DFT results

With GGA-PBEsol, we obtain for Ag3BiSe4 [I-42m] (-2.4% biaxial strain in the (001) plane) a DOS within ~0.2 eV of EF of 0.580 states/eV per atom, a strain energy of 2.900 meV atom⁻¹ and an average of the two in-plane principal stresses (tension taken as positive) of -0.673 GPa.
Calculations on Ga4NPSb2 [R3m] with BLYP yield a DOS within ~0.2 eV of EF of 0.147 states/eV per atom.
With GGA-PBEsol, we obtain for Ga5N2Sb3 [Cm] a DOS within ~0.2 eV of EF of 0.113 states/eV per atom.
Calculations on hcp Gd [P63/mmc] with r²SCAN+SOC yield a DOS within ~0.2 eV of EF of 0.623 states/eV per atom, a largest single-site spin moment (m_max) of 7.074 μB and a largest absolute orbital contribution to an atom's magnetic moment of 0.025 μB. In the lab, it shows an ordered moment of 6.44 μB (single crystal, for Gd, local 4f moment by spin density integration, below saturation at unstated measurement temperature, excludes conduction electron polarization, polarized neutron diffraction).
Calculations on Lu2WMo [P4mm] (lattice parameters set to Sc2WMo values) with r²SCAN yield a DOS within ~0.2 eV of EF of 0.678 states/eV per atom and an average vF of 3.956 10⁵ m/s.
Calculations on Si2C3 [Imm2] (at 3 GPa) with r²SCAN+rVV10 yield a DOS within ~0.2 eV of EF of 0.140 states/eV per atom.
With GGA-PBEsol, we obtain for NdMnOTe2 [C2/m] a DOS within ~0.2 eV of EF of 1.063 states/eV per atom, a spin polarization P close to the Fermi level of 64.76 % and a largest single-site spin moment (m_max) of 3.727 μB.
With TM, we obtain for D03 Cu3Sn (at 16 GPa) a DOS within ~0.2 eV of EF of 0.192 states/eV per atom and an average vF of 12.99 10⁵ m/s.